DFT results

Q: What does r2SCAN give for Fe at the coincidence interface of Ru(0001) with β-Si3N4(0001) (most stable site, one solute atom per 1.58 nm², matched at 25:3 surface cells, rotated by 30°, Si3N4 strained by 2.6% and 2.6%) (remark: an idealized interface, with no sites tried inside the Si3N4)?
A: The d_min(Fe-Ru) at the Fe solute is 2.56 angstrom, the d_min(Fe-Si) at the Fe solute is 3.02 angstrom, the d_min(Fe-N) at the Fe solute is 3.04 angstrom, the Fe solute charge from Bader analysis is 0.58 e, the Hirshfeld magnetic moment on the Fe solute atom is 3.07 μB and the Voronoi atomic volume of segregated Fe is 15.0 Å3.